Calculated properties

| Formula | Symmetry | Theory | ΔEf [eV/atom] |
|---|---|---|---|
| BiGaO3 | Cm | hybrid DFT (HSE06) | -1.51 |
| Cs2TlGaSe6 | Cm, no. 8 | hybrid DFT (HSE06) | -0.53 |